Calculated properties

NiSi in Pnma, No. 62, substitutional Si on the Ni sublattice paired with a single Ni vacancy; PBEsol + transition-state theory with r2SCAN vibrations (remark: the same calculation in r2SCAN missed its lab check on diffusion in compounds; a lower path may exist); log10 of the defect's own diffusion coefficient in cm²/s at 300 °C (along c): -20.7
the Ta adatom on Si-terminated C40 TaSi2(10-11), top atoms shifted to the lowest form found in the cut's own cell; RPBE + transition-state theory with r2SCAN vibrations (remark: the same calculation in r2SCAN missed its lab check on pure metals' adatoms; its lowest form is Ta on Si's site plus Si adatom; a lower path may exist); log10 of the defect's own diffusion coefficient in cm²/s at 300 °C (along [010]): -15.7; log10 of the surface mass-transport diffusivity δD in cm³/s at 100 °C (along [010], stoichiometric crystal): -49.3; log10 of the surface mass-transport diffusivity δD in cm³/s at 300 °C (along [010], stoichiometric crystal): -35.9; log10 of the surface mass-transport diffusivity δD in cm³/s at 400 °C (along [010], stoichiometric crystal): -32.1
single Cu adatom on the Al-terminated C2/m CuAl(11-1) surface, top atoms shifted to the lowest form found in the cut's own cell, cell with β = 125°; r2SCAN + transition-state theory with r2SCAN vibrations (remark: this method missed its lab check on pure metals' adatoms; another, rearranged cut of this plane is lower; this form of the face wouldn't be stable in equilibrium); log10 of the defect's own diffusion coefficient in cm²/s at 300 °C (across [1-10]): -11.4; log10 of the surface mass-transport diffusivity δD in cm³/s at 100 °C (across [1-10], stoichiometric crystal): -30.1; log10 of the surface mass-transport diffusivity δD in cm³/s at 300 °C (across [1-10], stoichiometric crystal): -23.0; log10 of the surface mass-transport diffusivity δD in cm³/s at 400 °C (across [1-10], stoichiometric crystal): -21.1
the Al vacancy on Al/Ni-terminated D513 Ni2Al3(01-11), ideal cut, lowest-energy termination; PBEsol + transition-state theory with r2SCAN vibrations (remark: the same calculation in r2SCAN missed its lab check on pure metals' adatoms; its lowest form is Ni vacancy plus Ni on Al's site; a lower form of the defect may exist; this ideal face wouldn't be stable in equilibrium); log10 of the defect's own diffusion coefficient in cm²/s at 300 °C (across [100]): -15.9; log10 of the surface mass-transport diffusivity δD in cm³/s at 100 °C (across [100], stoichiometric crystal): -49.6; log10 of the surface mass-transport diffusivity δD in cm³/s at 300 °C (across [100], stoichiometric crystal): -35.2; log10 of the surface mass-transport diffusivity δD in cm³/s at 400 °C (across [100], stoichiometric crystal): -31.2
the Si vacancy on Si-terminated C49 HfSi2(021), ideal cut; RPBE + transition-state theory with r2SCAN vibrations (remark: the same calculation in r2SCAN missed its lab check on pure metals' adatoms; another, rearranged cut of this plane is lower; this ideal face wouldn't be stable in equilibrium); log10 of the defect's own diffusion coefficient in cm²/s at 300 °C (along [100]): -9.6; log10 of the surface mass-transport diffusivity δD in cm³/s at 100 °C (along [100], stoichiometric crystal): -29.4; log10 of the surface mass-transport diffusivity δD in cm³/s at 300 °C (along [100], stoichiometric crystal): -22.6; log10 of the surface mass-transport diffusivity δD in cm³/s at 400 °C (along [100], stoichiometric crystal): -20.7
HfAl in Cmcm, No. 63, substitutional Al on the Hf sublattice paired with a single Hf vacancy; PBEsol + transition-state theory with r2SCAN vibrations (remark: the same calculation in r2SCAN missed its lab check on diffusion in compounds; its lowest form is Al vacancy plus 2 × Al on Hf's site; a lower path may exist); log10 of the defect's own diffusion coefficient in cm²/s at 300 °C (along b): -20.0
Ta2Si in I4/mcm, No. 140, missing Ta atom (v_Ta); RPBE + transition-state theory with r2SCAN vibrations (remark: the same calculation in r2SCAN missed its lab check on diffusion in compounds); log10 of the defect's own diffusion coefficient in cm²/s at 300 °C (along c): -26.9
Cu3Al in Pmmn, Al vacancy, with the a axis shorter than b; RPBE + transition-state theory with r2SCAN vibrations (remark: the same calculation in r2SCAN missed its lab check on diffusion in compounds; its lowest form is Cu vacancy plus Cu on Al's site); log10 of the defect's own diffusion coefficient in cm²/s at 300 °C (along b): -10.7
Al atom adsorbed on the mixed Al–Ni termination of CsCl-type NiAl(110), ideal cut; RPBE + transition-state theory with r2SCAN vibrations (remark: the same calculation in r2SCAN missed its lab check on pure metals' adatoms); log10 of the defect's own diffusion coefficient in cm²/s at 300 °C (across [001]): -6.4; log10 of the surface mass-transport diffusivity δD in cm³/s at 100 °C (across [001], stoichiometric crystal): -31.2; log10 of the surface mass-transport diffusivity δD in cm³/s at 300 °C (across [001], stoichiometric crystal): -23.6; log10 of the surface mass-transport diffusivity δD in cm³/s at 400 °C (across [001], stoichiometric crystal): -21.5
vacant Hf site on the Hf/Si-terminated (001) facet of HfSi (structure type FeB), ideal cut, lowest-energy termination; r2SCAN + transition-state theory with r2SCAN vibrations (remark: this method missed its lab check on pure metals' adatoms; a lower path may exist; uses lower magnetic states in which it wasn't relaxed; this ideal face wouldn't be stable in equilibrium); log10 of the defect's own diffusion coefficient in cm²/s at 300 °C (across [010]): -32.8; log10 of the surface mass-transport diffusivity δD in cm³/s at 100 °C (across [010], stoichiometric crystal): -67.1; log10 of the surface mass-transport diffusivity δD in cm³/s at 300 °C (across [010], stoichiometric crystal): -46.6; log10 of the surface mass-transport diffusivity δD in cm³/s at 400 °C (across [010], stoichiometric crystal): -41.0
missing Al atom in the fcc Al(210) surface, ideal cut; RPBE + transition-state theory with r2SCAN vibrations (remark: the same calculation in r2SCAN missed its lab check on pure metals' adatoms; this ideal face wouldn't be stable in equilibrium); log10 of the defect's own diffusion coefficient in cm²/s at 300 °C (across [001]): -7.0
Al3Ni in Pnma, No. 62, missing Ni atom (v_Ni); PBEsol + transition-state theory with r2SCAN vibrations (remark: the same calculation in r2SCAN missed its lab check on diffusion in compounds; a lower path may exist); log10 of the defect's own diffusion coefficient in cm²/s at 300 °C (along c): -23.2
CaSi in Cmcm, No. 63, substitutional Ca on the Si sublattice paired with a single Si vacancy; PBEsol + transition-state theory with r2SCAN vibrations (remark: the same calculation in r2SCAN missed its lab check on diffusion in compounds; a lower path may exist); log10 of the defect's own diffusion coefficient in cm²/s at 300 °C (along a): -24.9
Cu adatom on Al/Cu-terminated D513 Cu2Al3(11-20), ideal cut; RPBE + transition-state theory with r2SCAN vibrations (remark: the same calculation in r2SCAN missed its lab check on pure metals' adatoms; this ideal face wouldn't be stable in equilibrium; the path runs obliquely to this direction); log10 of the defect's own diffusion coefficient in cm²/s at 300 °C (across [001]): -14.1
Al3V in I4/mmm, No. 139, V–vacancy pair on the Al sublattice, D022 structure; r2SCAN + transition-state theory with r2SCAN vibrations (remark: this method missed its lab check on diffusion in compounds; uses lower magnetic states in which it wasn't relaxed); log10 of the defect's own diffusion coefficient in cm²/s at 300 °C (along c): -13.8
Ru2Si in Pnma, No. 62, Ru self-interstitial (Ru_i); PBEsol + transition-state theory with r2SCAN vibrations (remark: the same calculation in r2SCAN missed its lab check on diffusion in compounds; its lowest form is Ru on Si's site plus Si interstitial); log10 of the defect's own diffusion coefficient in cm²/s at 300 °C (along c): -12.0
YSi in Cmcm, No. 63, substitutional Si on the Y sublattice paired with a single Y vacancy; r2SCAN + transition-state theory with r2SCAN vibrations (remark: this method missed its lab check on diffusion in compounds; a lower path may exist); log10 of the defect's own diffusion coefficient in cm²/s at 300 °C (along b): -16.3
the Si vacancy on Si/Ti-terminated C49 TiSi2(001), ideal cut; RPBE + transition-state theory with r2SCAN vibrations (remark: the same calculation in r2SCAN missed its lab check on pure metals' adatoms; this ideal face wouldn't be stable in equilibrium); log10 of the defect's own diffusion coefficient in cm²/s at 300 °C (along [100]): -9.4; log10 of the surface mass-transport diffusivity δD in cm³/s at 100 °C (along [100], stoichiometric crystal): -32.9; log10 of the surface mass-transport diffusivity δD in cm³/s at 300 °C (along [100], stoichiometric crystal): -24.9; log10 of the surface mass-transport diffusivity δD in cm³/s at 400 °C (along [100], stoichiometric crystal): -22.7
the Zr adatom on Si/Zr-terminated CrB-type ZrSi(111), ideal cut, lowest-energy termination; PBEsol + transition-state theory with r2SCAN vibrations (remark: the same calculation in r2SCAN missed its lab check on pure metals' adatoms; uses lower magnetic states in which it wasn't relaxed; the path runs obliquely to this direction); log10 of the defect's own diffusion coefficient in cm²/s at 300 °C (across [1-10]): -9.2; log10 of the surface mass-transport diffusivity δD in cm³/s at 100 °C (across [1-10], stoichiometric crystal): -57.1; log10 of the surface mass-transport diffusivity δD in cm³/s at 300 °C (across [1-10], stoichiometric crystal): -40.2; log10 of the surface mass-transport diffusivity δD in cm³/s at 400 °C (across [1-10], stoichiometric crystal): -35.5
RhAl in Pm-3m, Rh-Al divacancy; RPBE + transition-state theory with r2SCAN vibrations (remark: the same calculation in r2SCAN missed its lab check on diffusion in compounds); log10 of the defect's own diffusion coefficient in cm²/s at 300 °C: -17.6
AuAl2 in Fm-3m, No. 225, Al self-interstitial (Al_i); PBEsol + transition-state theory with r2SCAN vibrations (remark: the same calculation in r2SCAN missed its lab check on diffusion in compounds); log10 of the defect's own diffusion coefficient in cm²/s at 300 °C: -10.5
Zr4Al3 in P6/mmm, interstitial Al; PBEsol + transition-state theory with r2SCAN vibrations (remark: the same calculation in r2SCAN missed its lab check on diffusion in compounds; a lower path may exist); log10 of the defect's own diffusion coefficient in cm²/s at 300 °C (along c): -10.1
the Al adatom on Al/Li-terminated L12 Al3Li(111), top atoms shifted to the lowest form found in the cut's own cell; PBEsol + transition-state theory with r2SCAN vibrations (remark: the same calculation in r2SCAN missed its lab check on pure metals' adatoms; its lowest form is Al on Li's site plus Li adatom; this form of the face wouldn't be stable in equilibrium); log10 of the defect's own diffusion coefficient in cm²/s at 300 °C (along [10-1]): -11.8; log10 of the surface mass-transport diffusivity δD in cm³/s at 100 °C (along [10-1], stoichiometric crystal): -29.2; log10 of the surface mass-transport diffusivity δD in cm³/s at 300 °C (along [10-1], stoichiometric crystal): -22.3; log10 of the surface mass-transport diffusivity δD in cm³/s at 400 °C (along [10-1], stoichiometric crystal): -20.4
ZrAl in Cmcm, No. 63, missing Zr atom (v_Zr); RPBE + transition-state theory with r2SCAN vibrations (remark: the same calculation in r2SCAN missed its lab check on diffusion in compounds; its lowest form is Al vacancy plus Al on Zr's site); log10 of the defect's own diffusion coefficient in cm²/s at 300 °C (along b): -20.0
silicon monovacancy on the mixed lutetium–silicon termination of CrB-type LuSi(001), ideal cut; r2SCAN + transition-state theory with r2SCAN vibrations (remark: this method missed its lab check on pure metals' adatoms; may include the magnetism of the slab's underside; uses lower magnetic states in which it wasn't relaxed; this ideal face wouldn't be stable in equilibrium); log10 of the defect's own diffusion coefficient in cm²/s at 300 °C (across [100]): -20.9; log10 of the surface mass-transport diffusivity δD in cm³/s at 100 °C (across [100], stoichiometric crystal): -53.3; log10 of the surface mass-transport diffusivity δD in cm³/s at 300 °C (across [100], stoichiometric crystal): -37.8; log10 of the surface mass-transport diffusivity δD in cm³/s at 400 °C (across [100], stoichiometric crystal): -33.5
Cu adatom on Al-terminated θ-CuAl2(001), ideal cut, lowest-energy termination; RPBE + transition-state theory with r2SCAN vibrations (remark: the same calculation in r2SCAN missed its lab check on pure metals' adatoms); log10 of the defect's own diffusion coefficient in cm²/s at 300 °C: -6.5; log10 of the surface mass-transport diffusivity δD in cm³/s at 100 °C (stoichiometric crystal): -22.2; log10 of the surface mass-transport diffusivity δD in cm³/s at 300 °C (stoichiometric crystal): -18.0; log10 of the surface mass-transport diffusivity δD in cm³/s at 400 °C (stoichiometric crystal): -16.9
Al3Zr in I4/mmm, No. 139, Al self-interstitial (Al_i), D023 structure; RPBE + transition-state theory with r2SCAN vibrations (remark: the same calculation in r2SCAN missed its lab check on diffusion in compounds; a lower path may exist); log10 of the defect's own diffusion coefficient in cm²/s at 300 °C (along c): -11.7
Al2Ti in Cmmm, interstitial Al, with the a axis shorter than b; PBEsol + transition-state theory with r2SCAN vibrations (remark: the same calculation in r2SCAN missed its lab check on diffusion in compounds); log10 of the defect's own diffusion coefficient in cm²/s at 300 °C (along b): -16.0
Ti5Si3 in P6_3/mcm, No. 193, Ti self-interstitial (Ti_i); PBEsol + transition-state theory with r2SCAN vibrations (remark: the same calculation in r2SCAN missed its lab check on diffusion in compounds; its lowest form is Ti on Si's site plus Si interstitial); log10 of the defect's own diffusion coefficient in cm²/s at 300 °C (along c): -7.2
Al8Mo3 in C2/m, No. 12, aluminum–molybdenum divacancy, cell with β = 101°; r2SCAN + transition-state theory with r2SCAN vibrations (remark: this method missed its lab check on diffusion in compounds; a lower path may exist; uses lower magnetic states in which it wasn't relaxed); log10 of the defect's own diffusion coefficient in cm²/s at 300 °C (along b): -29.6
Si adatom on Rh-terminated Pnma Rh2Si(100), ideal cut, lowest-energy termination; r2SCAN + transition-state theory with r2SCAN vibrations (remark: this method missed its lab check on pure metals' adatoms); log10 of the defect's own diffusion coefficient in cm²/s at 300 °C (across [010]): -12.1; log10 of the surface mass-transport diffusivity δD in cm³/s at 100 °C (across [010], stoichiometric crystal): -44.9; log10 of the surface mass-transport diffusivity δD in cm³/s at 300 °C (across [010], stoichiometric crystal): -32.2; log10 of the surface mass-transport diffusivity δD in cm³/s at 400 °C (across [010], stoichiometric crystal): -28.7
CoSi2 in Fm-3m, No. 225, cobalt–silicon divacancy; PBEsol + transition-state theory with r2SCAN vibrations (remark: the same calculation in r2SCAN missed its lab check on diffusion in compounds; the vibrations may not be converged with the k-points; the vibrations' electronic state is unsure); log10 of the defect's own diffusion coefficient in cm²/s at 300 °C: -11.2